DFT results

crystal & symmetry & case & theory & remark & Sn–Si distance to the 3 nearest Si neighbors [angstrom] & longitudinal force constant Φ$_L$(Sn–Si) for the 3 Si atoms nearest to Sn [eV/Å²] & interatomic distance r(Sn–Si) to the 4th closest Si atom [angstrom] & spring constant along the line from tin to the 4th closest silicon atom [eV/Å²] \\
\hline
4H-silicon carbide & P6$_3$mc & Sn$_\text{C}$ defect, 4H polytype, hexagonal (h) C site, neutral & DFT (PBEsol) & from a small supercell, whose images affect the defect strongly & 2.27 & 17.9 & 2.29 & 16.2 \\